Q: What does r2SCAN+rVV10 give for the band of the O-H stretch of weakly hydrogen-bonded OH bonded to Si (the highest in wavenumber of 3 such; 2 modes per cell) at the reacting site after the step Zr-O-H* + HfCl4 → Zr-O-HfCl3* + HCl (earlier: ZrCl4 binds at O-H and loses Cl as HCl, then H2O replaces the grafted group's Cl with OH, releasing HCl (three times)) on OH-terminated α-cristobalite SiO2(101) with 4.9 single Si-OH groups per nm² (1.6 nm² cell) (remark: such values missed their lab check in r2SCAN+rVV10; the product may have lower forms)?
A: The intensity-weighted harmonic frequency ΣI_iω_i/ΣI_i is 3763 cm^-1 and the harmonic band position after H → D exchange is 2741 cm^-1.